Simulation summary

formula & symmetry & system & functional & electron affinity χ [eV] \\
\hline
monoclinic calcium pyroniobate(1 0 0) surface & - & outermost layer half a layer of O, subsurface Nb, from the bulk band edges & r2SCAN meta-GGA & 3.15 \\
Ca4RuO6 & R-3c & (10-11) surface, ending in Ca over O, from the bulk band edges & r2SCAN meta-GGA & 2.54 \\
iron cobaltite (Co$_2$FeO$_4$) & Imma & (0 1 1)-oriented surface, outermost layer half a layer of Fe, subsurface Co, from the bulk band edges & r2SCAN+U & 2.86 \\
Al3 Ba3 P5(01-12) surface & R-3c & outermost layer Al, subsurface P and Ba, from the bulk band edges & HSE06 hybrid DFT & 2.27 \\